Q: What does r2SCAN+rVV10 give for ullmannite-type PdSbS [P213, #198]?
A: The calculated VBM–CBM gap is 0.0 eV.

Q: What does RPBE give for a 2D sheet of Al7GaTe2Se2S4?
A: The calculated VBM–CBM gap is 1.6 eV.